First-principles data

Compound  Symmetry  Method  Volume [Å^3/atom]
InNbTa  I4mm  rVV10  20
Ga3IrLa  I4mm  SevenNet-0 (machine-learned potential)  20
SnCd4S5  Imm2  MACE-MPA-0+D3(BJ) (machine-learned potential)  27
CdTlFBr2  P21/m  rVV10  27